| formula | system | theory | remark | ¹⁸⁹Os anisotropic hyperfine parameter b (A_∥ = a + 2b) [MHz] |
|---|---|---|---|---|
| 4H-silicon carbide | Os incorporated on the Si sublattice, 4H polytype, charge -1, spin 1/2, on the hexagonal site of Si, about Cs symmetry, nucleus: Os with 4 C at 2.00 to 2.06 Å, part of the defect and with the most spin | PBEsol on HSE06 geometries | transition-metal guests' couplings missed their lab check; the orbital term is left out, and may be large; the isotropic part lacks core polarization | 67.0 |